Calculated properties

Formula; Space group; Case; Method; Remark; Result
ordered Hf0.5Zr0.5O2; Pc, monoclinic; Au_Hf defect, net magnetization 0 μB (q = -3), 1 μB (q = -4); r2SCAN; "it has rearranged away from the named sites; one charge is never the lowest (negative U); such energies were too low in their lab check"; vertical photoionization energy (electron release from charge -4) 1.54 eV
hydroxylated rutile-SnO2(110) carrying 4.7 terminal OH nm⁻² and 4.7 bridging OH nm⁻²; -; "reaction O-SnMe(NMe2)2* + H2O → O-SnMe(NMe2)(OH)* + HNMe2 (co-reactant's ligand exchange; following O-H* + SnMe(NMe2)3 → O-SnMe(NMe2)2* + HNMe2; the grafted Sn is bonded to one O and one OH of the surface), A = 1.29 nm² per surface cell"; HSE06-D3(BJ)//r2SCAN+rVV10; "not checked against measurements; sensitive to the slab's thickness"; "adsorption energy before reaction (negative if bound) -0.66 eV; reaction energy (from the separated reactants to the separated products) -0.41 eV"
rearrangement of adsorbed Ta(CH3O)4(NH2) to adsorbed Ta(CH3OH)(CH3O)3(NH) on the N-terminated (10-11) surface of ε-TaN; -; -; r2SCAN+rVV10//rev-vdW-DF2; "the same calculation in rev-vdW-DF2 missed its lab check; a bond is so stretched that an adsorbate may be little more than its pieces"; activation barrier from the adsorbed reactant 1.31 eV
vapor-phase silylation Ru(CH2CHCH2)2(1,5-cod) + Si2H6 → Ru(CH2CHCH2)(SiH3)(1,5-cod) + SiH3CH2CHCH2; -; cod: 1,5-cyclooctadiene; ωB97X-D3(BJ); -; "activation entropy at 298 K and 1 bar (from separated reactants, singlet path) -153.2 J/(mol K); zero-point contribution to the activation enthalpy (from separated reactants, singlet path) 2.4 kJ/mol"
GaAs:Tl (F-43m, [Tl] = 1.4×10²¹ cm⁻³, 6.25% of the Ga sublattice); -; periodic charge-neutral doping, pristine r2SCAN lattice constants, SOC not included; TASK on r2SCAN geometries; not checked against measurements; number of free carriers per dopant in the host's bands 0.00
fluorinated monoclinic HfO2(-111), with 18.3 F per nm²; -; "surface F atom (bonded to 2 Hf, and to Zr of the adsorbate; 0.4 Å below the adsorbate-free surface's top heavy atom; F-Hf 2.05 to 2.57 Å, F-adsorbate Zr 2.50 Å) beside intact adsorbed Zr(NMe2)4, coverage 0.76 per nm²"; HSE06 ΔSCF on r2SCAN+rVV10 geometries; "its lab check passed, but had no case like this; the surface is metastable, as it has a lower form; a bond of the surface opens"; core-level F 1s binding energy (from the vacuum level of the adsorbate-free surface, calibrated to one measured line) 692.38 eV
α-Al2O3; R-3c; Na on Al's site, charge +1, spin 3/2, about C3 symmetry, nucleus: Al with 6 O at 1.81 to 2.03 Å, 1.88 Å from the atom with the most spin, mean of 3 alike; DD-PBE0 on HSE06 geometries; the ground state is unsure; "quadrupole coupling eQVzz/h of ²⁷Al -4.97 MHz; net spin on the atom (in its Voronoi cell) -0.009 electrons"
Ni in place of Ru at the RuAl(110) / TiN(111) (Ti-terminated) coincidence interface; -; solute on an Ru site, 3.3 Å from the interface, 1.64 nm²/solute, 13:21 matched surface cells, rotated 11.3°, TiN strained by 1.7%/-1.2%; r2SCAN; "not checked against measurements; an idealized interface, with no sites tried inside the TiN"; segregation energy from a substitutional site in bulk RuAl (negative if bound) 0.02 eV
AlN(0001), with OH on three in four of the top Al atoms and H2O on the rest; -; "O atom (in a molecule with no bond to the surface; bonded to 3 H; donating 3 H bonds to O) of intact adsorbed H2O, coverage 1.00 per nm²"; PBEsol ΔSCF on r2SCAN+rVV10 geometries; "not checked against measurements; the slab has an unscreened polarization field; the surface is metastable, as it has a lower form"; core-level O 1s binding-energy shift (relative to O bonded to 2 H in gaseous H2O) -1.88 eV
niobium monoarsenide; I41md, tetragonal; free-standing (100) slab, 0.69 nm thick,, thickness: 4 atomic layers, top-side adsorbate: ordered N at 2.4 atoms/nm², temperature: 300 K, transport direction: [001]; r2SCAN; "not checked against measurements; magnetic here, unlike the bulk, perhaps spuriously; functionals differ widely on its moments"; "ballistic conductance per width (Fermi level shifted by -0.2 eV) 1.11 G₀/nm; ballistic conductance per width (Fermi level shifted by -0.1 eV) 0.925 G₀/nm; ballistic conductance per width (Fermi level shifted by +0.1 eV) 0.715 G₀/nm; ballistic conductance per width (Fermi level shifted by +0.2 eV) 1.13 G₀/nm"
4H-SiC; P63mc; Ti on Si's site next to a vacancy of C, 4H polytype, charge +2, on the C site with 4 Si at 1.88 to 1.90 Å and the Si site with 4 C at 1.88 to 1.89 Å, atom: C with 3 Si at 1.88 Å and 1 Ti at 2.00 Å, 2.0 Å from the defect; HSE06 ΔSCF on r2SCAN geometries; such values missed their lab check; "core-level C 1s binding-energy shift (relative to the same site in the perfect crystal) 0.47 eV; core-level C 1s binding-energy shift (relative to the mean over C's sites in the perfect crystal) 0.45 eV"
Si2N2O; Cmc21; Mn on Si's site, charge +1, spin 1, about C1 symmetry, nucleus: Si with 1 O at 1.61 Å and 3 N at 1.71 to 1.76 Å, 3.12 Å from the atom with the most spin; HSE06; the isotropic part lacks core polarization; "isotropic ²⁹Si hyperfine coupling a -6.61 MHz; axial ²⁹Si hyperfine coupling b (A∥ = a + 2b) -0.94 MHz"
Ru; P63/mmc; free-standing 1.17 nm thick (10-10) film, 10 atomic layers, both faces Ru-terminated and cut 0.78 Å above the next layer, with 8.7 Cl atoms/nm² adsorbed in an ordered layer on the top face; RPBE on rescaled r2SCAN geometries; functionals differ widely on its moments; density of states at the Fermi level (per atom of the conductor) 1.27 states/(eV atom)
amorphous InGaZnO_x (In/Ga/Zn molar ratio 2/1/2); -; "O atom (neighbours Ga at 1.93 Å (which has 4 O), In at 2.20 Å (4 O), In at 2.31 Å (6 O), In at 2.35 Å (6 O); 2.48 Å from the defect) at an O vacancy with one H 3.6 Å away (charge 0; as H on metal; the missing O was bonded to 1 In, 1 Ga and 1 Zn; the metals nearest to the vacant site are In at 1.9 Å, In at 2.0 Å, In at 2.1 Å, In at 3.3 Å and In at 3.8 Å)"; LAK on r2SCAN geometries; "not checked against measurements; a learned potential made the glass; this form is never the stable one in HSE06"; "isotropic ¹⁷O hyperfine coupling -59.0 MHz; principal ¹⁷O hyperfine value (smallest in size) -48.7 MHz; principal ¹⁷O hyperfine value (middle in size) -49.3 MHz; principal ¹⁷O hyperfine value (largest in size) -78.9 MHz"
amorphous gallium zinc oxide with an atomic Ga:Zn ratio of 1:1; -; O atom (neighbours Ga at 1.86 Å (which has 4 O), Ga at 1.89 Å (4 O), Zn at 1.97 Å (4 O)), defect-free quenched configuration #8, spectral broadening 1 eV, measured ZnO peak used as the energy calibration standard; r2SCAN with a full core hole; "such values missed their lab check; a learned potential made the glass"; "onset of the O K-edge absorption (where the cross-section reaches 0.25 Mb) 532.65 eV; centroid of the O K-edge absorption (over 528 to 548 eV) 538.44 eV; peak energy of the O K-edge absorption (1st of 4 peaks) 534.1 eV; peak energy of the O K-edge absorption (2nd of 4 peaks) 536.7 eV; peak energy of the O K-edge absorption (3rd of 4 peaks) 542.9 eV; peak energy of the O K-edge absorption (4th of 4 peaks) 545.9 eV"
amorphous indium gallium oxide with an atomic In:Ga ratio of 1:1; -; "Ga atom (bonded to 4 O; 2.41 Å from the defect) at interstitial H (charge +1; as a hydroxyl; nearest metals Ga at 2.3 Å, Ga at 2.4 Å, Ga at 2.7 Å, Ga at 2.8 Å and In at 2.9 Å)"; HSE06 on r2SCAN geometries; "such values missed their lab check; a learned potential made the glass"; quadrupole coupling C_Q of ⁷¹Ga -15.0 MHz